Compound, Space group, Theory, Result
triclinic Ca2TiWO6, #2, r2SCAN+U, elastic constant (C11) 290 GPa; elastic constant (C12) 132 GPa; elastic constant (C13) 134 GPa; elastic constant (C22) 294 GPa; elastic constant (C23) 130 GPa; elastic constant (C33) 324 GPa
cubic SrSiF6 (strontium hexafluorosilicate), #225, r2SCAN, formation energy -3.77 eV per atom